- KAuC2 in P4/mmm: HSE06 formation enthalpy 0.15 eV/atom
- Ta6AlGe in Pm-3: BEEF-vdW formation enthalpy -0.12 eV/atom